{"compound": "bilayer PdTeSe", "method": "r2SCAN+rVV10", "layer-breathing force constant per unit area (K_z) [GPa/nm]": 144, "tangential stiffness [GPa/nm]": 49.7, "interlayer distance between facing atomic planes [Å]": 2.39}
{"compound": "thorium germanide Th₃Ge₂", "space_group": "P4/mbm, tetragonal", "method": "r2SCAN", "shear modulus [GPa]": 47, "modulus of elasticity in tension [GPa]": 120}
{"compound": "P-6m2 InSe(0001) on P-3m1 ZrS2(0001)", "method": "r2SCAN+rVV10", "work of separation W_sep [J/m^2]": 0.220, "closest atomic contact across the interface [Å]": 3.40, "interface dipole [eV]": -0.0912}
{"compound": "P42/mnm CoF2(100) on P42/mnm ZnSb2O6(100)", "method": "r2SCAN+rVV10 with HSE06 band edges", "VBO (CoF₂ relative to ZnSb₂O₆) [eV]": 1.11, "CBO (CoF₂ relative to ZnSb₂O₆) [eV]": 3.27}
{"compound": "interface of germanium with zinc selenide on a (110) Ge substrate", "method": "HSE06+SOC", "VBO (Ge relative to ZnSe) [eV]": 1.55, "calculated energy gap of Ge [eV]": 0.716, "calculated energy gap of ZnSe [eV]": 2.32, "measured": "the interface of Ge with ZnSe: valence band offset = 1.4 eV (Ge's edge is the higher, Ge overlayer on f substrate, photoemission)"}
{"compound": "Y₃Ge₄(001) on top of Ge₂ON₂(110), lattice match 2", "method": "r2SCAN+rVV10", "closest atomic contact across the interface [Å]": 2.17, "interface dipole [eV]": -1.90}
{"compound": "1L-SnO on a bismuth(011̄2) electrode", "method": "r2SCAN+rVV10", "ideal work of separation (unrelaxed) [J/m^2]": 0.299, "interface distance d [Å]": 3.44, "work function Φ of the contact [eV]": 4.09, "shift of the vacuum level caused by the 2D overlayer [eV]": -0.0698}
{"compound": "ditantalum nitride (101̄0) on top of nickel(110)", "method": "r2SCAN+rVV10", "work of separation W_sep [J/m^2]": 4.29, "closest atomic contact across the interface [Å]": 1.90, "contact potential difference V_CPD [eV]": -0.0619}